Formula; Space group; Theory; Result
AgFe2I6Cl2; P-3; r²SCAN+U+rVV10; ΔEf -0.3 eV atom⁻¹
Ga3In3AuGe2; P-62m; DFT (r2SCAN); "Im ε_inter at ħω = 0.5 eV 188; Im ε_inter at ħω = 0.75 eV 113; Im ε_inter at ħω = 1 eV 79; Im ε_inter at ħω = 1.25 eV 76; Im ε_inter at ħω = 1.5 eV 58; Im ε_inter at ħω = 2 eV 33"
La2PtCu4Ga3; P-4m2; DFT (r2SCAN); "volume-specific absorption cross-section σ_abs/V of a small sphere in H₂O (400–700 nm) 24 μm²/μm³; volume-specific absorption cross-section σ_abs/V of a small sphere in H₂O (700–1350 nm) 5.0 μm²/μm³"
Sc2Hf2Zr3; C2/m; DFT (r2SCAN); "average atomic basin volume of scandium from Bader analysis 14.9 Å3; average atomic basin volume of hafnium from Bader analysis 27.7 Å3; average atomic basin volume of zirconium from Bader analysis 25.4 Å3"
MnLi3NaH6; R-3m; DFT (r2SCAN); "E_above_hull 36 meV/atom; energy of cohesion 2.40 eV atom⁻¹; density ρ 1.61 g/cm3"
thortveitite-type magnesium pyroarsenate; C2/m; DFT (r2SCAN); "As 4s PDOS per atom integrated over occupied states 0.5; DOS-weighted average of E − E_VBM over occupied As 4s states -8.47 eV; As 4p PDOS per atom integrated over occupied states 1.2; DOS-weighted average of E − E_VBM over occupied As 4p states -4.72 eV; O 2p PDOS per atom integrated over occupied states 5.1; DOS-weighted average of E − E_VBM over occupied O 2p states -2.21 eV"
Ga2In5Hf4; P2/m; DFT (r2SCAN); "shortest Ga–Ga distance 2.63 Å; shortest In–Ga distance 2.84 Å; shortest Hf–Ga distance 2.85 Å; shortest In–In distance 2.98 Å"
BiLaS3; P21/m; r²SCAN+rVV10; C46 -1.1 GPa
Al2Sc6CO; Fm-3m; DFT (r2SCAN); "average atomic basin volume of scandium from Bader analysis 12.2 Å3; average atomic basin volume of aluminum from Bader analysis 36.0 Å3; average atomic basin volume of carbon from Bader analysis 16.9 Å3; average atomic basin volume of oxygen from Bader analysis 12.4 Å3"
SrAgGaAl2; Imm2; DFT (r2SCAN); "average QTAIM charge of Sr 1.35 e; average QTAIM charge of Ag -0.96 e; average QTAIM charge of Ga -1.28 e; average QTAIM charge of Al 0.44 e"
YPd2Ga2; I4/mmm; DFT (r2SCAN); "elastic shear modulus 21.3 GPa; modulus of elasticity 60.0 GPa; Poisson ratio 0.41; density ρ 8.05 g/cm3; bulk modulus (K) 106 GPa; universal anisotropy factor AU 3.9"
VMn6O12; R-3; r²SCAN+U; theoretical Eg (insulating spin channel) 2.92 eV
ZnVTi2; P4/mmm; DFT (r2SCAN); "magnetization 0.45 T; spin polarization at the Fermi level -27 %"
InCuPoSe; I212121; r²SCAN+rVV10; "average QTAIM charge of Cu 0.29 e; average QTAIM charge of In 0.84 e; average QTAIM charge of Po -0.36 e; average QTAIM charge of Se -0.77 e"
Fr2RbHgF6; Fm-3m; hybrid DFT (HSE06); "size of the largest magnetic moment inside any mercury atomic sphere 0.35 μB; size of the largest magnetic moment inside any fluorine atomic sphere 0.19 μB"
CoFe5; Cmmm; DFT (r2SCAN); "Fe 3d partial density of states at the Fermi level per eV per Fe atom 0.52; Co 3d partial density of states at the Fermi level per eV per Co atom 0.21"